Computed values

TlPbI2Br (Pmmm), at 0.5 GPa; PBEsol; computed smallest direct gap 1.184 eV
KTe (Pbam), on the lattice of RbTe; B3LYP; computed smallest direct gap 1.952 eV